With PBEsol, we obtain for trigonal Li<sub>2</sub>AlO<sub>2</sub>F (P-3m1) a volume of 8.0 Å³/atom.